- δ′-Ti2N (I41/amd): anisotropic Eliashberg theory in r2SCAN superconducting transition temperature from anisotropic Eliashberg theory in r2SCAN, including any correction for spin-orbit coupling 0.1 K